DFT results

crystal & symmetry & system & method & remark & ⁷⁵As isotropic hyperfine coupling constant a$_{iso}$ [MHz] & axial hyperfine interaction parameter b for ⁷⁵As (where A∥ = a + 2b) [MHz] \\
\hline
alpha-quartz silicon(IV) oxide & P3$_2$21 & arsenic incorporated on the silicon sublattice paired with phosphorus incorporated on the silicon sublattice, charge -1, spin 1/2, about C1 symmetry, nucleus: As with 3 O at 1.82 to 2.07 Å, part of the defect and with the most spin & DD-PBE0 on HSE06 geometries & this charge is never the stable one; the isotropic part lacks core polarization & -30.3 & 312 \\
2H-aluminium nitride & - & arsenic incorporated on the nitrogen sublattice, charge +2, spin 1, about Cs symmetry, nucleus: As with 4 Al at 2.31 to 2.49 Å, part of the defect and with the most spin & DD-PBE0 on HSE06 geometries & the isotropic part lacks core polarization & -0.44 & -105 \\
zinc-blende gallium monoarsenide & - & arsenic vacancy paired with a hydrogen interstitial defect, charge +1, spin 1/2, about Cs symmetry, nucleus: As with 4 Ga at 2.45 Å, 6.22 Å from the atom with the most spin & HSE06 & this charge is never the stable one; the isotropic part lacks core polarization; in a test radical the isotropic part was over 25% off the all-electron value & 53.5 & 5.40 \\
diamond cubic Si & Fd-3m & interstitial As, charge 0, spin 1/2, about Cs symmetry, nucleus: As with 3 Si at 2.27 to 2.71 Å, part of the defect and with the most spin & PBEsol on HSE06 geometries & the isotropic part lacks core polarization; in a test radical the isotropic part was over 25% off the all-electron value & 9.92 & 102 \\
4H-carborundum & P6$_3$mc & arsenic incorporated on the silicon sublattice paired with a carbon interstitial, 4H polytype, charge 0, spin 1/2, on the hexagonal site of Si, about Cs symmetry, nucleus: As with 4 C at 1.77 to 1.93 Å, part of the defect, 1.77 Å from the atom with the most spin & PBEsol on HSE06 geometries & the isotropic part lacks core polarization; in a test radical the isotropic part was over 25% off the all-electron value & -45.1 & -4.32 \\
m-hafnium(IV) oxide & - & arsenic incorporated on the hafnium sublattice, charge 0, spin 1/2, about C1 symmetry, nucleus: As with 3 O at 1.79 to 1.81 Å, part of the defect and with the most spin & DD-PBE0 on HSE06 geometries & this charge is never the stable one; the isotropic part lacks core polarization & 5003 & 85.5 \\
α-Al2O3 & R-3c & As on Al's site, charge -1, spin 1/2, about C3 symmetry, nucleus: As with 3 O at 1.98 Å, part of the defect and with the most spin & HSE06 & the isotropic part lacks core polarization; in a test radical the isotropic part was over 25% off the all-electron value & -339 & 333 \\
wurtzite ZnO & P63mc & As on O's site, charge 0, spin 1/2, about Cs symmetry, nucleus: As with 4 Zn at 2.33 to 2.35 Å, part of the defect and with the most spin & HSE06 & the isotropic part lacks core polarization; in a test radical the isotropic part was over 25% off the all-electron value & -70.1 & 209 \\
C & Fd-3m & As on C's site next to a vacancy of C, charge 0, spin 1/2, about C2h symmetry, nucleus: As with 6 C at 1.99 to 2.02 Å, part of the defect, 2.01 Å from the atom with the most spin & PBEsol on HSE06 geometries & the isotropic part lacks core polarization; in a test radical the isotropic part was over 25% off the all-electron value & -87.1 & 2.50 \\
monoclinic zirconium(IV) oxide & - & arsenic incorporated on the zirconium sublattice, charge -2, spin 1/2, about C1 symmetry, nucleus: As with 2 O at 1.84 to 1.85 Å, part of the defect and with the most spin & PBEsol on HSE06 geometries & this charge is never the stable one; the isotropic part lacks core polarization; in a test radical the isotropic part was over 25% off the all-electron value & -95.1 & 237 \\
β-gallium sesquioxide & C2/m & arsenic incorporated on the oxygen sublattice, charge +2, spin 1/2, on the O site with 3 Ga at a mean 1.91 Å, about C1 symmetry, nucleus: As with 1 O at 1.83 Å and 2 Ga at 2.31 to 2.48 Å, part of the defect and with the most spin & HSE06 & this charge is never the stable one; the isotropic part lacks core polarization; in a test radical the isotropic part was over 25% off the all-electron value & 59.5 & 240 \\
β-trisilicon tetranitride & - & arsenic incorporated on the nitrogen sublattice, charge -3, spin 1/2, on the N site with 3 Si at a mean 1.74 Å, about C1 symmetry, nucleus: As with 2 Si at 2.28 to 2.33 Å, part of the defect and with the most spin & PBEsol on HSE06 geometries & this charge is never the stable one; the isotropic part lacks core polarization; in a test radical the isotropic part was over 25% off the all-electron value & -23.7 & 92.5 \\